Calculated properties

Q: What does r²SCAN give for monoclinic Ca2CuSi2 (space group C2/m, No. 12)?
A: The elastic constant (C44) is 54.4 GPa, the elastic constant (C55) is 39.7 GPa, the elastic constant (C66) is 50.2 GPa, the elastic constant (C15) is 9.3 GPa, the elastic constant (C25) is 2.6 GPa and the elastic constant (C35) is 11.1 GPa.

Task: estimate the r²SCAN result for tetragonal FeMn2Zr3 (space group P4/mmm, No. 123).
Answer: electrons per atom (filled shells, Zr 4d) 3.2, band centre from the Fermi level (filled shells, Zr 4d) -1.95 eV, electrons per atom (filled shells, Mn 3d) 5.6, band centre from the Fermi level (filled shells, Mn 3d) -2.77 eV, electrons per atom (filled shells, Fe 3d) 6.9 and band centre from the Fermi level (filled shells, Fe 3d) -1.73 eV

Task: estimate the r²SCAN result for Sc5InGa3 (space group P63/mcm).
Answer: magnetic moment 0.09 μB per atom

Task: estimate the r²SCAN result for Co3Rh (space group Pm-3m).
Answer: states at the Fermi level 0.81 per eV per atom